Computed values

formula	space group	method	result
CuAlTe2	Pm, #6	r2SCAN+rVV10 and r2SCAN	maximum longitudinal piezoelectric coefficient e_33* 0.19 C m⁻²; magnitude of the hydrostatic piezoelectric coefficient d_h 0.8 pC/N; maximum k_t² 0.7 %
GaAlSb2	I-42d, #122	r2SCAN+rVV10 and r2SCAN	maximum longitudinal piezoelectric coefficient e_33* 0.17 C m⁻²; maximum longitudinal piezoelectric strain constant 2.0 pC/N; maximum piezoelectric strain constant in shear 3.7 pC/N; magnitude of the hydrostatic piezoelectric coefficient d_h 0.0 pC/N; longitudinal g_max 16.8 mV m/N; maximum k_t² 0.2 %
B2CS	I-42d	r2SCAN meta-GGA	maximum longitudinal piezoelectric coefficient e_33* 0.99 C m⁻²; maximum longitudinal piezoelectric strain constant 2.0 pC/N; maximum piezoelectric strain constant in shear 3.5 pC/N; magnitude of the hydrostatic piezoelectric coefficient d_h 0.0 pC/N; longitudinal g_max 24.5 mV m/N; maximum k_t² 2.2 %
Ca2YSbO6	Pc, #7	r2SCAN meta-GGA	maximum longitudinal piezoelectric coefficient e_33* 0.60 C m⁻²; maximum longitudinal piezoelectric strain constant 9.1 pC/N; maximum piezoelectric strain constant in shear 15.5 pC/N; magnitude of the hydrostatic piezoelectric coefficient d_h 4.0 pC/N; longitudinal g_max 28.0 mV m/N; maximum k_t² 0.9 %